## CsNaSiF6 (No. 129)
DFT (r2SCAN) results
atomic volume: 16.7 Å³ per atom

## CrPtSb (No. 198), spin polarization neglected
DFT (r2SCAN) results
elastic shear modulus: 9 GPa
elastic modulus (E): 27 GPa